Computed values

## V5Cr4Zn [P4/mmm], (101) surface, 8.6 Å film
MACE-MPA-0 (machine-learned potential) results
surface energy: 2.86 J/m2

## monoclinic Cl₂PdSe₆ [P2₁/c], neutral antisite chlorine on the palladium sublattice, 36 atoms per supercell, pure elements as reference
rev-vdW-DF2 results
remark: doubtful: it includes the strain energy of another functional's geometry
formation energy: 1.57 eV

## tetragonal CoRhSi₂Sr₂ [P4̄m2], neutral vacancy on the cobalt sublattice, supercell of 24 atoms
r²SCAN results
density of states within about 0.4 eV of the Fermi level: 0.595 states/eV per atom

## Co2NiPd [Pmm2]
GGA-PBEsol results
volume: 11.6 Å³/atom

## monoclinic As₂PPd₈ [C2/m]
GGA-PBEsol results
remark: without LO-TO splitting
highest zone-center phonon: 316 cm-1

## orthorhombic FeHfZr₂ [Cmc2₁]
SevenNet-0 (machine-learned potential) results
volume: 20.0 Å³/atom

## Al₅Co₂Ir₂Ni, (110)-oriented slab, thickness ≈ 8 Å, indexed as {101} in the underlying tetragonal cell, Pt substituted for the outermost Al
GGA-PBEsol results
work function: 4.86 eV

## NiO2 [R-3m], sheet, 3 layers
LDA results
ionization potential: 8.20 eV